Calculated properties

Compound & Symmetry & System & Functional & Result \\
\hline
PtSe₂O₆F₂ & P3̄, #147 & - & rev-vdW-DF2 & average DOS within approximately ±0.4 eV of the Fermi level 0.473 states/eV per atom \\
Hf2TaTiCr8 & P-4m2 & - & AM05 & average DOS within approximately ±0.4 eV of the Fermi level 0.663 states/eV per atom \\
Mn₂RuGa & P4/mmm, #123 & - & TM & average DOS within approximately ±0.4 eV of the Fermi level 0.628 states/eV per atom; largest atomic spin magnetic moment 3.207 μB \\
Sc₃Hf₂ZrRu₃Ir₃ & Imm2, #44 & -2.25% equibiaxial strain in (010) & HSE06 & average DOS within approximately ±0.4 eV of the Fermi level 0.172 states/eV per atom \\